- anti-NiAs-type rhodium monoboride: MS2 density of states within about 0.2 eV of the Fermi level 0.126 states/eV per atom
- SrLaAuIn [F-43m]: HSE06 hybrid DFT density of states within about 0.2 eV of the Fermi level 0.646 states/eV per atom, mean Fermi velocity 5.148 10⁵ m/s
- tetragonal AlMg3N3 [P4/mmm, no. 123]: TASK density of states within about 0.2 eV of the Fermi level 0.342 states/eV per atom
- tetragonal Ti4C [I41/amd, no. 141], at the lattice parameters of V4C: LAK density of states within about 0.2 eV of the Fermi level 0.779 states/eV per atom
- Mo [Pm-3n]: DFT (PBEsol) density of states within about 0.2 eV of the Fermi level 0.571 states/eV per atom, shear modulus (Hill average) 104.0 GPa, Young's modulus (Hill average) 277.1 GPa, elastic constant C11 517.1 GPa, elastic constant C12 153.3 GPa, elastic constant C44 70.24 GPa [experimental value: Mo (bcc, Im-3m): shear modulus = 116 GPa, Young's modulus = 324 GPa]
- Y3Si [Pm-3m]: HSE06 hybrid DFT density of states within about 0.2 eV of the Fermi level 1.064 states/eV per atom, mean Fermi velocity 3.837 10⁵ m/s
- tetragonal Zr2As [I4/mmm, no. 139], at 8 GPa: HSE06 hybrid DFT density of states within about 0.2 eV of the Fermi level 0.459 states/eV per atom
- tetragonal GaCa3N3 [P4/mmm, no. 123]: rSCAN density of states within about 0.2 eV of the Fermi level 0.200 states/eV per atom
- tetragonal TiZrGe [I4/mmm, no. 139]: MS-PBEl density of states within about 0.2 eV of the Fermi level 0.954 states/eV per atom
- Pb2TiNbO6 [P4/mmm], -1% biaxial strain in the (001) plane: AM05 density of states within about 0.2 eV of the Fermi level 0.239 states/eV per atom
- orthorhombic Ni4PtMn [Cmmm, no. 65], uniaxially strained by +1.5% along [100]: AM05 density of states within about 0.2 eV of the Fermi level 1.156 states/eV per atom, spin polarisation near the Fermi level -44.72 %, largest spin moment on one atom 3.368 μB
- tetragonal PdPtHf2 [P4/mmm, no. 123]: DFT (PBEsol) density of states within about 0.2 eV of the Fermi level 0.863 states/eV per atom, mean Fermi velocity 5.515 10⁵ m/s, Drude plasma energy (mean over directions) 6.448 eV, Drude plasma energy (in the basal plane) 6.335 eV, Drude plasma energy (along c) 6.668 eV, resistivity times mean free path, ρλ (mean over directions) 6.988 10⁻¹⁶ Ω m²
- Ni3In [Pm-3m]: HSE12 density of states within about 0.2 eV of the Fermi level 0.318 states/eV per atom, spin polarisation near the Fermi level -19.48 %, largest spin moment on one atom 0.621 μB
- cubic Pd2TiMg [Fm-3m, no. 225], at the lattice parameters of MgHfPd2: r2SCAN meta-GGA density of states within about 0.2 eV of the Fermi level 0.829 states/eV per atom, mean Fermi velocity 4.002 10⁵ m/s, Drude plasma energy (mean over directions) 4.823 eV, resistivity times mean free path, ρλ (mean over directions) 9.241 10⁻¹⁶ Ω m²
- rhombohedral RuV2Ti2 [R-3m, no. 166]: DFT (PBEsol) density of states within about 0.2 eV of the Fermi level 1.237 states/eV per atom, shear modulus (Hill average) 53.73 GPa, Young's modulus (Hill average) 146.6 GPa, elastic constant C11 250.8 GPa, elastic constant C12 127.5 GPa, elastic constant C13 146.9 GPa
- orthorhombic OsMn2Si [Pmmm, no. 47], +2.4% biaxial strain parallel to (100), zero out-of-plane strain: OFR2 (remark: doubtful) density of states within about 0.2 eV of the Fermi level 0.425 states/eV per atom, mean Fermi velocity 2.984 10⁵ m/s, spin polarisation near the Fermi level 95.95 %, largest spin moment on one atom 3.014 μB, energy relative to the unstrained cell 22.42 meV/atom, mean in-plane stress, positive in tension 12.07 GPa
- tetragonal VPb2O4 [I4/mmm, no. 139]: TM density of states within about 0.2 eV of the Fermi level 0.290 states/eV per atom, spin polarisation near the Fermi level 96.17 %, largest spin moment on one atom 1.003 μB
- Zr3PtAl3Si2 [P-62m]: DFT-LDA density of states within about 0.2 eV of the Fermi level 0.821 states/eV per atom
- orthorhombic CuNiLa2 [Amm2, no. 38], at the lattice parameters of La2PdCu: DFT (PBEsol) density of states within about 0.2 eV of the Fermi level 1.026 states/eV per atom, mean Fermi velocity 3.027 10⁵ m/s
- SnTe3 [P4/mmm]: r2SCAN meta-GGA (remark: doubtful) density of states within about 0.2 eV of the Fermi level 0.488 states/eV per atom, mean Fermi velocity 9.735 10⁵ m/s
- tetragonal LiAu3Y4 [P4/mmm, no. 123]: DFT (PBEsol) density of states within about 0.2 eV of the Fermi level 0.689 states/eV per atom
- trigonal RuTa2 [P-3m1, no. 164]: HSE12 density of states within about 0.2 eV of the Fermi level 0.219 states/eV per atom
- tetragonal HgZr5 [P4/mmm, no. 123]: MS-PBEl density of states within about 0.2 eV of the Fermi level 1.175 states/eV per atom
- hexagonal MoHfP [P-62m, no. 189], at the lattice parameters of HfTiP: HSE06 hybrid DFT density of states within about 0.2 eV of the Fermi level 0.309 states/eV per atom
- RbCsPb2As2 [C2/m]: DFT-LDA density of states within about 0.2 eV of the Fermi level 0.036 states/eV per atom, shear modulus (Hill average) 15.85 GPa, Young's modulus (Hill average) 40.41 GPa, elastic constant C11 56.76 GPa, elastic constant C12 17.26 GPa, elastic constant C13 20.35 GPa
- hexagonal Co5Ru [P-62m, no. 189]: DFT (PBEsol) density of states within about 0.2 eV of the Fermi level 1.471 states/eV per atom, spin polarisation near the Fermi level 13.65 %, largest spin moment on one atom 1.339 μB
- niobium gallium carbide MAX phase [P63/mmc, no. 194], under biaxial strain of -0.75% in the (0001) plane: DFT (PBEsol) density of states within about 0.2 eV of the Fermi level 0.419 states/eV per atom, energy relative to the unstrained cell 1.486 meV/atom, mean in-plane stress, positive in tension -2.269 GPa
- TiAg2Ga [P63/mmc]: r2SCAN meta-GGA density of states within about 0.2 eV of the Fermi level 0.635 states/eV per atom
- orthorhombic GaMn [Cmcm, no. 63]: PBEsol+SOC density of states within about 0.2 eV of the Fermi level 0.725 states/eV per atom, largest spin moment on one atom 2.914 μB, largest orbital moment on one atom, in size 0.017 μB
- tetragonal RhW [P4/mmm, no. 123]: DFT (PBEsol) density of states within about 0.2 eV of the Fermi level 0.469 states/eV per atom, mean Fermi velocity 7.648 10⁵ m/s, shear modulus (Hill average) 171.4 GPa, Young's modulus (Hill average) 436.9 GPa, elastic constant C11 653.0 GPa, elastic constant C12 104.4 GPa
- tetragonal ReTa5 [P4/mmm, no. 123]: r2SCAN+rVV10 density of states within about 0.2 eV of the Fermi level 0.781 states/eV per atom
- trigonal WTiSeTe3 [P3m1, no. 156]: r2SCAN+rVV10 density of states within about 0.2 eV of the Fermi level 0.226 states/eV per atom